Formula & Symmetry & System & Theory & Remark & Result \\
\hline
AlB2-type tantalum diboride & P6/mmm & substitutional P impurity at the B site, 1 of 16 replaced & r2SCAN & - & energy of substitution 4.02 eV \\
Ta$_{2}$Nb$_{2}$V$_{3}$C$_{7}$ & R$\bar{3}$m & substitutional Si impurity at the C site (next to 6 V), 4.76% Si substitution & HSE06 & - & density of states N(E) averaged over approximately E$_{F}$ ± 0.4 eV 0.358 states/eV per atom \\
Mg$_{5}$Pt$_{6}$Al & Immm & - & OFR2 & doubtful: it includes the strain energy of another functional's geometry & formation energy from the elements -0.90 eV per atom \\
TiNiAl2 & P4/mmm & (110) surface, 6.0 Å film & PBEsol & - & E$_{surf}$ 1.95 J m⁻² \\
Ba$_{2}$Sr$_{2}$Pd & P4/mmm & neutral H at an interstitial site, periodic cell with 30 atoms & r2SCAN & - & density of states N(E) averaged over approximately E$_{F}$ ± 0.4 eV 0.751 states/eV per atom \\
Fe$_{2}$Co$_{4}$NiPd$_{3}$ & P1 & - & EAM (force field) & - & isotropic aggregate V$_{S}$ 2.268 km/s; elastic-constant Debye temperature T$_{D}$ 328.1 K \\
NaBa$_{4}$CuC$_{2}$O$_{10}$ & I$\bar{4}$2m & neutral C-site vacancy, periodic cell with 36 atoms & rev-vdW-DF2 & - & calculated highest occupied to lowest unoccupied eigenvalue gap 0.468 eV \\
MgB$_{2}$C$_{2}$ & Pnnm & neutral C self-interstitial, 60-atom supercell, elemental reference states & SevenNet-l3i5 (machine-learned potential) & - & ΔE$_{f}$ 2.79 eV \\
MoIr$_{2}$Co & Cmcm & substitutional Rh impurity at the Co site, 1 of 8 replaced & LDA & - & density of states N(E) averaged over approximately E$_{F}$ ± 0.4 eV 0.835 states/eV per atom \\
AuSbTe2 & Cmmm & neutral Te-on-Sb antisite, 32-atom cell & r2SCAN+SOC & - & density of states N(E) averaged over approximately E$_{F}$ ± 0.4 eV 0.462 states/eV per atom \\
Pt3AuZn2 & P4/mmm & (110) surface, 10.1 Å film & r2SCAN+SOC & - & E$_{surf}$ 1.64 J m⁻² \\
Fe$_{7}$Co$_{2}$ & P$\bar{3}$m1 & - & HSE06 & doubtful: it includes the strain energy of another functional's geometry & formation energy from the elements -0.15 eV per atom \\
SrLa$_{2}$Ag & P4mm & - & HSE06 & - & density of states N(E) averaged over approximately E$_{F}$ ± 0.4 eV 1.031 states/eV per atom \\
Hf$_{4}$RhPd$_{3}$ & Pm & substitutional Zn impurity at the Pd site (site 2 of 3), 1 of 12 replaced & MS-PBEl & doubtful: it includes the strain energy of another functional's geometry & energy of substitution 1.27 eV \\
Rb$_{2}$MgFeH$_{6}$ & P$\bar{3}$m1 & - & AM05 & - & incompressibility 22 GPa \\
In$_{3}$NP$_{2}$ & P3m1 & neutral In-site vacancy (next to 1 N), biaxially strained by +0.8% in the (0001) plane ({111} in cubic notation), cell of 24 atoms & HSE03 & doubtful: the moment doesn't fit the electron count, so bands are partly filled on this k-mesh & calculated highest occupied to lowest unoccupied eigenvalue gap 0.000 eV; total spin magnetic moment of the cell 1.998 μB; max. atomic spin moment m$_{s}$ 0.644 μB \\